First-principles data

According to HSE06 without spin-orbit coupling, at 300 K, Ba24AuIn16P31 (P1) (carriers: holes) has a non-SOC HSE06 hole DOS mass of 2.79 m₀.